PdPb2 (I4/mcm) was studied in r²SCAN, where its near-Fermi-level density of states (DOS, window half-width ≈ 0.2 eV) equals 0.464 states/eV per atom.
Within RPBE, the (0001) face of Re1 Ru3 (P63/mmc) (6.5 Å thick layer) is found to have a near-Fermi-level density of states (DOS, window half-width ≈ 0.2 eV) of 0.770 states/eV per atom.
Within GGA-PBEsol, the (11-20) face of L11 NiCu (R-3m) (6.2 Å thick layer) is found to have a near-Fermi-level density of states (DOS, window half-width ≈ 0.2 eV) of 1.184 states/eV per atom, an electron spin polarization in an energy window around EF of -46.81 % and a maximum spin magnetic moment on a single atom of 0.466 μB.
The (110) surface of ZrTiGe2Si2 (F222) (4.4 Å film) was studied in GGA-PBE, where its near-Fermi-level density of states (DOS, window half-width ≈ 0.2 eV) equals 0.481 states/eV per atom.
The (100) face of Co1 Fe1 Ni1 (Imm2) (5.0 Å thick layer) was studied in GGA-PBE, where its near-Fermi-level density of states (DOS, window half-width ≈ 0.2 eV) equals 1.237 states/eV per atom, its electron spin polarization in an energy window around EF equals -72.22 % and its maximum spin magnetic moment on a single atom equals 2.947 μB.
Within GGA-PBE, the (10-10) surface of Re2N (P63/mmc) (7.4 Å film) is found to have a near-Fermi-level density of states (DOS, window half-width ≈ 0.2 eV) of 0.639 states/eV per atom.
The (100) face of VO2(R) (13.7 Å thick layer) was studied in vdW-DF-cx, where its near-Fermi-level density of states (DOS, window half-width ≈ 0.2 eV) equals 0.457 states/eV per atom, its electron spin polarization in an energy window around EF equals 94.08 % and its maximum spin magnetic moment on a single atom equals 1.248 μB.
Within PBE+U, a sheet of CuSnO2 (P4mm) (2 layers) (remark: doubtful) is found to have a near-Fermi-level density of states (DOS, window half-width ≈ 0.2 eV) of 0.277 states/eV per atom.